Task: estimate the the study of adsorption in the RPA (on RPBE's orbitals and r²SCAN+rVV10's structures) result for a (1 0 0)-oriented surface of defect chalcopyrite HgAl₂S₄ (sites: 1).
Answer: adsorption energy of CO in the RPA -0.57 eV

Task: estimate the HSE06 result for SrCaZn₂O₄ (#11).
Answer: calculated band gap 3.90 eV

Task: estimate the r2SCAN result for lithium zirconium nitride (#186).
Answer: formation energy -1.13 eV/atom

Task: estimate the r2SCAN result for Hf₇Ge₁₆OsO₄₈ (#3).
Answer: volume 13.9 Å³/atom

Q: What does r²SCANh give for ZnAl₃₁As₃₁Po (#160)?
A: The formation energy is -0.64 eV/atom.

Q: What does r²SCAN+rVV10 give for the (21-30) surface of KW3Te3 (P63/m)?
A: The work function is 3.51 eV.

Task: estimate the r2SCAN result for Sm₂Ir₂O₇ (#227).
Answer: formation energy -2.25 eV/atom

Q: What does r2SCAN give for foordite tin niobate?
A: The density is 5.67 g/cm³, the energy above competing phases is -29 meV/atom and the cohesive energy is 6.27 eV/atom.

Q: What does HSE06 give for ruthenium monoarsenide (#62)?
A: The density is 9.80 g/cm³ and the energy above competing phases is -33 meV/atom.

Task: estimate the r²SCAN+rVV10 result for Y₁₂Bi₃PdSe₈ (#12).
Answer: bulk modulus 73 GPa

Q: What does r2SCAN give for Zr₆In₂C₅ (#166)?
A: The volume is 15.7 Å³/atom.

Task: estimate the r2SCAN result for BaPbAl₄O₂(BO₃)₄ (#2).
Answer: energy above competing phases 65 meV/atom

Q: What does r²SCAN+U give for Ra3Mo2O9 (R-3m)?
A: The volume is 15.0 Å³/atom.

Task: estimate the r²SCAN+rVV10 result for NaBaBe₃As₃ (#129).
Answer: mean surface energy of the equilibrium shape 0.56 J/m², share of the equilibrium shape on its main form of face 39 %, flatness of the equilibrium shape 1.86, elongation of the equilibrium shape 1, sphericity of the equilibrium shape 0.87 and formation energy of a 5 nm particle -0.598 eV per atom

Q: What does r2SCAN give for an interstitial hydrogen atom in TaNbC₂ (#194)?
A: The binding energy of one added H atom is -0.88 eV, the volume that one added H atom takes up is 2.2 Å³ and the change of the cell's net moment with one H atom added is 0.00 μB.

Q: What does PBEsol give for Li₂Zr₃Sn₃N (#193)?
A: The volume is 18.1 Å³/atom.

Q: What does r2SCAN give for a (1 1 0)-oriented surface of Mn₂FeN₃ (#139)?
A: The work function is 3.79 eV.

Q: What does r2SCAN give for Er3NiPd (R3)?
A: The formation energy is -0.57 eV/atom.

Q: What does r²SCANh give for LiBa24N8F23 (Cm)?
A: The volume is 22.9 Å³/atom.

Q: What does r2SCAN give for a (1 0 2̄)-oriented surface of Ti₅Re₃OsPd (#6)?
A: The surface energy is 2.89 J/m2.

Q: What does DD-r²SCANH with spin-orbit coupling give for CuBe₃AlO₅ (#166)?
A: The excess of the least direct gap over the band gap by DD-r2SCANH is 0.06 eV.

Q: What does r²SCAN+rVV10 give for SrAg₂SiSe₄ (#23)?
A: The density is 5.47 g/cm³, the energy above competing phases is -2 meV/atom and the cohesive energy is 3.85 eV/atom.

Q: What does HSE06 give for lanthanum yttriate (#148)?
A: The calculated band gap is 5.46 eV.

Task: estimate the r2SCAN result for ScRu₃Be₂Al₆ (#191) (species: O2).
Answer: energy given off on taking up O2 11.89 eV per molecule and mass that the first step takes up as O2 3.4 %

Q: What does r2SCAN give for AcF3 (P63/mmc)?
A: The calculated band gap is 7.82 eV.

Task: estimate the HSE06, with the vacuum from r²SCAN+rVV10 result for a (1 0 0)-oriented surface of WMoS₄ (#7).
Answer: ionisation energy by HSE06 5.56 eV and electron affinity by HSE06 4.08 eV

Task: estimate the r²SCAN+U result for Rb₂CoTe₃O₁₂ (#166).
Answer: largest atomic moment 0.99 μB, magnetisation 0.00 T and lead of parallel spins over the best other order -2 meV per magnetic atom

Q: What does r2SCAN give for La₃NiAlO₇ (#173) (remark: the magnetic order is undecided)?
A: The magnetic moment is 0.17 μB/atom.

Q: What does HSE06+D3 give for HgZn₈(OH)Se₈Cl (#11)?
A: The calculated least direct gap is 2.00 eV, the calculated band gap with spin-orbit coupling is 1.95 eV, the density is 5.53 g/cm³ and the energy above competing phases is 44 meV/atom.

Q: What does r2SCAN give for Sc₃CuZn₂N (#129) (remark: the magnetic order is undecided)?
A: The largest atomic moment is 0.16 μB, the magnetisation is 0.04 T, the size of the spin polarisation at Fermi level is 4 % and the lead of parallel spins over the best other order is 1 meV per magnetic atom.

Q: What does r2SCAN give for InGaAsP (#160)?
A: The volume is 24.2 Å³/atom.

Task: estimate the r²SCAN+rVV10 result for Cs₂Mg₂₅H₅₂ (#1).
Answer: density 1.72 g/cm³, energy above competing phases 17 meV/atom and cohesive energy 2.40 eV/atom